Simulation summary

Calculations on Ba2CaNbSe6 (C2/m, No. 12) with MACE-MPA-0 (machine-learned potential) (remark: doubtful: it relaxed to a cell whose proportions differ from the given one's by over 8%) yield a min. optical phonon freq. at Γ (imag. as negative) of -31.93 cm⁻¹.